Computed values

DFT-r2SCAN run on BaSnF6 (barium hexafluorostannate) in #166 finished: net magnetic moment = 0.00 μB per atom
DFT-r2SCAN run on fluorite-type strontium chloride finished: hole self-trapping energy = 0.92 eV, depth of the self-trapped hole's level = 2.96 eV, hole hopping barrier = 0.13 eV
DFT-r2SCAN run on LuScV2O8 in #119 finished: density = 5.09 g/cm³, energy above competing phases = 8 meV/atom, cohesive energy = 6.55 eV/atom
HSE (33% exact exchange) defect and phase energies in mass action run on ZnTe grown at 800 °C (anion share 1) with Li at a doping level of 10^19.4 cm⁻³ finished: supersaturation = -0.109 eV
r²SCAN+rVV10 run on TiRh3H in #221 finished: density = 10.31 g/cm³, energy above competing phases = -44 meV/atom, cohesive energy = 5.53 eV/atom, states at Fermi level = 0.39 per eV per atom
DFT-r2SCAN run on KY2AgS4 in #160 finished: volume = 24.6 Å³ per atom
DFT-r2SCAN run on Cs2TlYF6 in #225 finished: density = 4.98 g/cm³, energy above competing phases = 13 meV/atom, cohesive energy = 4.63 eV/atom
DFT-r2SCAN run on Li5AlO4 (pentalithium aluminate) in #59 finished: electronic permittivity by r2SCAN = 2.65
DFT-r2SCAN run on NaTaN2 in #166 finished: bulk modulus = 147 GPa
DFT-r2SCAN run on Si: silicon with 2 C and 1 H added, and 2 Si removed, in charge state +1, structure e3cf6d finished: energy from the start = -0.09 eV
r²SCAN+rVV10 run on LiZr2Te3 in #194, (0001) slab finished: work function = 2.81 eV
VASP (PBEsol) run on gallium-doped silicon with a doping concentration of 1×10¹⁵ cm⁻³ (remark: the next with an even envelope) finished: splitting to the next level = 0 meV
optB86b-vdW run on PbS2O6F2 in #147 finished: theoretical band gap = 3.90 eV
DFT-r2SCAN run on Ra3CoScO6 in #7 finished: theoretical least direct gap = 1.14 eV
DFT-r2SCAN run on HoAuSi in #186, (10-12) slab finished: surface energy = 1.25 J/m²
DFT-r2SCAN run on CaBeSi in #194, (0001) slab finished: work function = 1.67 eV